Simulation summary

NiSrO$_{3}$ (space group P6$_{3}$mc, #186), (11$\bar{2}$0) surface, terminated by O over SrNiO by r2SCAN+U → height of occupied surface states above the valence-band maximum (VBM) 0.55 eV, directionally averaged tensile surface stress -1.1 N/m
Co$_{3}$Mg$_{2}$O$_{8}$ (space group P$\bar{1}$, #2), (011) surface, terminated by O over O and MgCo by r2SCAN+U → height of occupied surface states above the valence-band maximum (VBM) 0.29 eV, directionally averaged tensile surface stress 1.2 N/m
layered antiperovskite Na$_{4}$OI$_{2}$, (210) surface, terminated by Na$_{4}$OI$_{2}$ over Na$_{4}$OI$_{2}$ by r2SCAN meta-GGA → height of occupied surface states above the valence-band maximum (VBM) 0.65 eV, offset of the empty surface band minimum below the bulk CBM 0.27 eV, directionally averaged tensile surface stress 0.1 N/m
Sr3ZnO4 (space group Cmmm), (201) surface, ending in O over Sr3ZnO2 by r2SCAN meta-GGA → height of occupied surface states above the valence-band maximum (VBM) 0.48 eV, directionally averaged tensile surface stress 1.2 N/m
Cd$_{3}$SiO$_{5}$ (space group P4/nmm, #129), (101) surface, terminated by a half-occupied layer of Cd over 2 O by r2SCAN meta-GGA → height of occupied surface states above the valence-band maximum (VBM) 0.27 eV, directionally averaged tensile surface stress 0.5 N/m
β-Rb$_{2}$C$_{2}$O$_{4}$, (111) surface, terminated by O over Rb by r2SCAN meta-GGA → height of occupied surface states above the valence-band maximum (VBM) 0.33 eV, directionally averaged tensile surface stress 0.0 N/m
ordered Cd$_{0.25}$Zn$_{0.75}$Te (space group P$\bar{4}$3m, #215), (210) surface, terminated by a half-occupied layer of CdZn over Te by r2SCAN+rVV10 → height of occupied surface states above the valence-band maximum (VBM) 0.49 eV, directionally averaged tensile surface stress 0.2 N/m
Be4TeO7 (space group F-43m), (110) surface, ending in half a plane of Be2O4 over Be2TeO3 by r2SCAN meta-GGA → height of occupied surface states above the valence-band maximum (VBM) 0.64 eV, directionally averaged tensile surface stress -0.6 N/m
cubic La2O3 (space group Ia-3), (201) surface, ending in O (out of 3 O) over La, La, 2 O, 2 O (out of 3 O) and O by r2SCAN meta-GGA → height of occupied surface states above the valence-band maximum (VBM) 0.43 eV, offset of the empty surface band minimum below the bulk CBM 0.90 eV, directionally averaged tensile surface stress -0.4 N/m
CaMg3SiN4 (space group I41/a), (110) surface, ending in N over Ca, Ca and N by r2SCAN meta-GGA → height of occupied surface states above the valence-band maximum (VBM) 0.65 eV, offset of the empty surface band minimum below the bulk CBM 1.12 eV, directionally averaged tensile surface stress 0.4 N/m
NiO$_{2}$H$_{2}$ (space group P$\bar{3}$m1, #164), (10$\bar{1}$0) surface, terminated by OH over Ni by r2SCAN+U+rVV10 → height of occupied surface states above the valence-band maximum (VBM) 0.14 eV, offset of the empty surface band minimum below the bulk CBM 0.80 eV, directionally averaged tensile surface stress 1.0 N/m
VTiF$_{6}$ (space group Fm$\bar{3}$m, #225), (110) surface, terminated by 2 F over TiVF$_{2}$ by r2SCAN+U → height of occupied surface states above the valence-band maximum (VBM) 0.13 eV, directionally averaged tensile surface stress -0.2 N/m